DFT-r2SCAN gives SnSb₂As in Pmm2 an average distance from As to its 6 nearest neighbors of 3.059 Å.